RPBE on r²SCAN geometries predicts that potassium on a lattice site (K(Zr)) in zirconium [P63/mmc] (remark: not checked against measurements) has a dissolution energy of K, referenced to bulk K of 3.42 eV. r²SCAN gives Bi on Nb's site in NbAl3 [I4/mmm] (remark: not checked against measurements) a heat of solution of bismuth (references: bulk Bi and bulk Nb) of 6.29 eV. r²SCAN+rVV10 on r²SCAN geometries gives Mo interstitial in a-SrTiO3 (total charge +2, EF halfway between the band edges, sample mean over cells with the metal at each cell's lowest-energy site) (remark: not checked against measurements; a learned potential made the glass; charge or spin leaves the guest in some cells) an E_sol (ref. bulk Mo) of 0.46 eV and a dissolution energy with respect to a free Mo atom of -5.53 eV. RPBE on r²SCAN geometries gives tantalum at the aluminum position (Ta(Al)) in Al3Ru2 [I4/mmm] (most stable of the symmetry-inequivalent sites, chemical-potential limits from the pure elements or the onset of spontaneous vacancies, other compounds neglected) (remark: not checked against measurements) a heat of solution of bulk tantalum at the Ru-rich limit of -1.28 eV and a heat of solution of bulk tantalum at the Al-rich limit of -0.16 eV. r²SCAN gives an additional Ti atom in organosilicate glass (SiCOH) with a 25% fraction of CH2 bridging groups (total charge +3, EF halfway between the band edges, sample mean over cells with the metal at each cell's lowest-energy site) (remark: not checked against measurements; the glass is a bond-switching model) an E_sol (ref. bulk Ti) of 5.92 eV and a dissolution energy with respect to a free Ti atom of 1.27 eV. RPBE on rescaled r²SCAN geometries predicts that sulfur trapped by the aluminum vacancy in purple plague [Fm-3m] (S adjacent to 4 Au and 6 Al, including the cost of creating the Al vacancy, relative to gas-phase S2 and pure aluminum) (remark: not checked against measurements) has a dissolution energy neglecting zero-point vibrations of 1.25 eV and a heat of solution with the ZPE correction calculated in r2SCAN of 1.26 eV. DD-PBE0 on r²SCAN geometries gives a single W impurity in hydrogenated a-SiC with 42% H (total charge +1, EF halfway between the band edges, sample mean over cells with the metal at each cell's lowest-energy site) (remark: not checked against measurements; the glass is a bond-switching model; an electronic state is unsure) a dissolution energy with respect to a free W atom of -3.52 eV. PBEsol on rescaled r²SCAN geometries predicts that oxygen trapped by the silicon vacancy in zirconium disilicide [Cmcm] (minimum-energy V_Si site, O neighbors: 1 Si + 2 Zr, incl. E_f(V_Si), μ_O from O2(g), μ_Si from elemental Si) (remark: not checked against measurements) has a dissolution energy neglecting zero-point vibrations of -1.13 eV and a heat of solution with the ZPE correction calculated in r2SCAN of -1.10 eV. PBEsol on r²SCAN geometries gives gold at the boron position (Au(B)) in tantalum diboride [P6/mmm] (remark: not checked against measurements) a heat of solution of gold (references: bulk Au and bulk B) of 4.23 eV. r²SCAN+rVV10 on r²SCAN geometries predicts that an extra Sn atom in hydrogenated amorphous silicon, with 10% H (charge 0, mean over cells' lowest sites) (remark: not checked against measurements; a learned potential made the glass; the glass settled further in some cells) has an E_sol (ref. bulk Sn) of 0.15 eV and a dissolution energy with respect to a free Sn atom of -3.24 eV. RPBE on r²SCAN geometries predicts that Ca on Pd's site in Pd2Si [P-62m] (the lowest of the inequivalent sites) (remark: not checked against measurements) has a heat of solution of calcium (references: bulk Ca and bulk Pd) of 0.08 eV. PBEsol on r²SCAN geometries gives titanium at the molybdenum position (Ti(Mo)) in trimolybdenum silicide [Pm-3n] (remark: not checked against measurements) a heat of solution of titanium (references: bulk Ti and bulk Mo) of -0.91 eV.